{"formula": "monoclinic Gd2Ge2Pt", "sg": "#12", "xc": "DFT-r2SCAN", "G [GPa]": 54, "modulus of elasticity in tension [GPa]": 138}
{"formula": "Ag2CuTaTe4", "sg": "P-42m", "case": "(100) surface", "xc": "r²SCAN+rVV10", "VBM depth below vacuum [eV]": 4.45}
{"formula": "Na3BiO3", "sg": "I-43m", "xc": "DFT-HSE06", "calculated smallest direct band-gap energy Eg,dir [eV]": 4.18}
{"formula": "sillenite Bi12GeO20", "xc": "DFT-r2SCAN", "net spin moment [μB/atom]": 0.00}
{"formula": "Cu2Al2Te3S", "sg": "C2", "xc": "DFT-HSE06", "bulk modulus calculated with the HSE06 hybrid functional [GPa]": 57.6, "shear modulus calculated with the HSE06 hybrid functional [GPa]": 28, "E (HSE06) [GPa]": 72}
{"formula": "orthorhombic AlCo3Mn2", "sg": "#65", "xc": "DFT-r2SCAN", "net spin moment [μB/atom]": 1.35}
{"formula": "monoclinic PSbSnZn", "sg": "#9", "xc": "a fit to the RPA's screening (on r²SCAN's bands)", "inverse screening length [Å⁻¹]": 1.17}
{"formula": "tetragonal Cd4S2SeTe", "sg": "#121", "xc": "the RPA on a reaction (on r²SCAN's orbitals)", "RPA-calculated energy liberated on incorporation of O2 [eV per molecule]": 3.80}